Calculated properties

According to HSE, a Ge vacancy with added H near the interface of pseudomorphic Si0.5Ge0.5 on Si(001) (3.5 Å into the Si0.5Ge0.5 from interface 1) (remark: one site in one model; not checked against measurements) has a passivation reaction energy relative to H2 molecules, with the Fermi level at Si0.5Ge0.5 midgap (negative if exothermic) of -0.53 eV.